Simulation summary

[LAK on r2SCAN geometries] amorphous In-Ga-Zn oxide (In:Ga:Zn = 2:2:1), O atom (bonded to 1 In and 2 Ga at 1.85 to 2.15 Å), defect-free, quenched sample 1 (remark: such values missed their lab check; a learned potential made the glass): ¹⁷O quadrupolar coupling constant C_Q = 3.93 MHz
[r2SCAN with semicore states] low-density a-InGaZnO4 (ρ = 5.53 g/cm³), O atom (bonded to 2 In and 1 Ga at 1.82 to 2.18 Å), defect-free, quenched sample 4 (remark: such values missed their lab check; a learned potential made the glass): ¹⁷O quadrupolar coupling constant C_Q = 3.98 MHz
[r2SCAN with semicore states] amorphous In-Ga-Zn-O (In:Ga:Zn = 2:1:2), O atom (bonded to 2 In and 1 Ga at 1.86 to 2.12 Å), defect-free, quenched sample 2 (remark: such values missed their lab check; a learned potential made the glass): ¹⁷O quadrupolar coupling constant C_Q = 4.45 MHz
[HSE06 on r2SCAN geometries] amorphous In-Ga-Zn-O (In:Ga:Zn = 3:1:2), O atom (bonded to 1 In and 2 Zn at 1.92 to 2.12 Å), defect-free, quenched sample 3 (remark: such values missed their lab check; a learned potential made the glass): ¹⁷O quadrupolar coupling constant C_Q = 2.80 MHz
[HSE06 on r2SCAN geometries] amorphous In-Ga-Zn-O (In:Ga:Zn = 5:1:3), O atom (bonded to 3 In and 1 Zn; 3.24 Å from the defect) at an O vacancy holding two H (charge 0; as two H on metals; the missing O was bonded to 3 In and 1 Zn; nearest metals In at 2.0 Å, In at 2.5 Å, Zn at 2.5 Å, In at 2.7 Å and In at 2.8 Å) (remark: such values missed their lab check; a learned potential made the glass; includes a lasting rearrangement of the glass): ¹⁷O quadrupolar coupling constant C_Q = 1.37 MHz
[HSE06 on r2SCAN geometries] amorphous In-Ga-Zn oxide (In:Ga:Zn = 1:3:6), O atom (bonded to 4 Zn; 3.29 Å from the defect) at an O vacancy (charge 0; the missing O was bonded to 1 In, 1 Ga and 2 Zn; nearest metals Ga at 1.7 Å, Zn at 1.7 Å, Zn at 1.9 Å, In at 2.8 Å and Ga at 3.5 Å) (remark: such values missed their lab check; a learned potential made the glass): ¹⁷O quadrupolar coupling constant C_Q = 1.62 MHz
[HSE06 on r2SCAN geometries] amorphous In-Ga-Zn-O (In:Ga:Zn = 1:3:2), O atom (bonded to 1 In and 2 Ga; 2.97 Å from the defect) at an O vacancy holding one H (charge +1; as H on metal; the missing O was bonded to 1 In, 1 Ga and 2 Zn; nearest metals Ga at 1.7 Å, Zn at 2.1 Å, Zn at 2.3 Å, In at 2.8 Å and Ga at 3.5 Å) (remark: such values missed their lab check; a learned potential made the glass): ¹⁷O quadrupolar coupling constant C_Q = 5.60 MHz
[HSE06 on r2SCAN geometries] a-In2O3, O atom (bonded to 4 In; 3.04 Å from the defect) at interstitial H (charge -1; as H on metal; nearest metals In at 1.9 Å, In at 2.0 Å, In at 2.8 Å, In at 2.8 Å and In at 3.1 Å) (remark: such values missed their lab check; a learned potential made the glass; usually not the lowest form at this charge; includes a lasting rearrangement of the glass): ¹⁷O quadrupolar coupling constant C_Q = -2.49 MHz
[LAK on r2SCAN geometries] non-crystalline In-Zn oxide of metal composition In:Zn = 1:3, O atom (neighbours Zn at 1.98 Å (which has 4 O), In at 2.06 Å (5 O), Zn at 2.07 Å (4 O), In at 2.17 Å (5 O); 3.47 Å from the defect) at an O vacancy (charge +2; the missing O was bonded to 1 In and 3 Zn; nearest metals Zn at 1.7 Å, In at 2.0 Å, Zn at 2.6 Å, Zn at 3.1 Å and Zn at 3.2 Å) (remark: such values missed their lab check; a learned potential made the glass): ¹⁷O quadrupolar coupling constant C_Q = -2.24 MHz, asymmetry parameter η of the electric field gradient tensor = 0.75
[LAK on r2SCAN geometries] amorphous In-Ga-Zn-O (In:Ga:Zn = 10:1:1), O atom (bonded to 3 In at 2.04 to 2.16 Å), defect-free, quenched sample 3 (remark: such values missed their lab check; a learned potential made the glass): ¹⁷O quadrupolar coupling constant C_Q = 4.09 MHz
[HSE06 on r2SCAN geometries] a-Ga2O3, O atom (bonded to 3 Ga; 3.14 Å from the defect) at an O vacancy holding two H (charge 0; as two H on metals; the missing O was bonded to 3 Ga; nearest metals Ga at 1.8 Å, Ga at 1.8 Å, Ga at 2.5 Å, Ga at 3.1 Å and Ga at 3.5 Å) (remark: such values missed their lab check; a learned potential made the glass): ¹⁷O quadrupolar coupling constant C_Q = 6.25 MHz
[LAK on r2SCAN geometries] amorphous In-Ga-Zn-O (In:Ga:Zn = 1:4:1), O atom (bonded to 3 Ga; 3.17 Å from the defect) at an O vacancy holding one H (charge +1; as H on metal; the missing O was bonded to 1 In and 2 Ga; nearest metals Zn at 2.0 Å, In at 2.3 Å, Ga at 2.7 Å, Ga at 3.1 Å and Ga at 3.4 Å) (remark: such values missed their lab check; a learned potential made the glass; includes a lasting rearrangement of the glass): ¹⁷O quadrupolar coupling constant C_Q = 6.07 MHz